Calculated properties

Q: What does PBE give for BiFeO3 (R3m, No. 160)?
A: The formation energy is -1.21 eV per atom.

Task: estimate the MACE-MPA-0 (machine-learned potential) result for Ba2HgB2O6 (R-3m, No. 166).
Answer: formation energy -2.38 eV per atom

Q: What does PBEsol give for TlGaOSe (Pmm2)?
A: The formation energy is -0.84 eV per atom.

Task: estimate the PBEsol result for Sc2AlBi3 (P-6m2, No. 187) (remark: doubtful: it includes the strain energy of another functional's geometry).
Answer: formation energy -0.29 eV per atom

Task: estimate the SevenNet-0 (machine-learned potential) result for Ca2OBr2 (Cmmm, No. 65).
Answer: formation energy -2.28 eV per atom

Task: estimate the LDA result for HfTiN2 (C2/m, No. 12) (C2/m ordering) (remark: doubtful: it includes the strain energy of another functional's geometry).
Answer: formation energy -2.10 eV per atom

Task: estimate the PBE+U result for SrMnSiO4 (P212121).
Answer: formation energy -2.98 eV per atom

Task: estimate the rev-vdW-DF2 result for PtSn3S7Se (P3m1, No. 156).
Answer: formation energy -0.47 eV per atom

Task: estimate the PBE+D3 result for K4PbCTe (R3m, No. 160) (remark: doubtful: it includes the strain energy of another functional's geometry).
Answer: formation energy 0.02 eV per atom

Q: What does WC give for ZrSiC2 (P63mc)?
A: The formation energy is 0.01 eV per atom.

Q: What does WC give for Ta2GeSn (P3m1, No. 156) (remark: doubtful: it includes the strain energy of another functional's geometry)?
A: The formation energy is 0.61 eV per atom.

Task: estimate the SevenNet-l3i5+D3(BJ) (machine-learned potential) result for Hf2PtNiGe2 (P-4m2).
Answer: formation energy -0.87 eV per atom